First-principles data

With DFT (r2SCAN), we obtain for NiFeSe₄ in P2₁/c a heat of formation of -0.30 eV atom⁻¹.
With r2SCAN+U+rVV10, we obtain for Fe₂NBr₃ in C2/m a heat of formation of -0.32 eV atom⁻¹.
Calculations on AgInF₄ in I4₁/amd with DFT (r2SCAN) yield a heat of formation of -2.21 eV atom⁻¹.
Calculations on Cu2Te3 in Immm with r2SCAN+rVV10 yield a heat of formation of 0.09 eV atom⁻¹.
Calculations on La₂Cd₇In₂Bi₉ in Cm (NSP calculation) with DFT (r2SCAN) yield a heat of formation of -0.23 eV atom⁻¹.
Calculations on Pt2GeSi in Pmn21 with DFT (r2SCAN) yield a heat of formation of -0.58 eV atom⁻¹.
With r2SCAN+rVV10, we obtain for BiPtTeCl in Pca2₁ a heat of formation of -0.51 eV atom⁻¹.
Calculations on YPdGa₂ in Cmcm with DFT-PBE yield a heat of formation of -0.81 eV atom⁻¹.
With DFT (r2SCAN), we obtain for La₅Re₂O₁₁ in P1 a heat of formation of -3.09 eV atom⁻¹.
Calculations on L12 Pt3Ag in Pm-3m with DFT (r2SCAN) yield a heat of formation of 0.00 eV atom⁻¹.
Calculations on LiMn₂AsTe in P4/nmm with r2SCAN+rVV10 yield a heat of formation of -0.64 eV atom⁻¹.
Calculations on layered double perovskite BaLaCo₂O₆ with DFT (r2SCAN) yield a heat of formation of -2.22 eV atom⁻¹.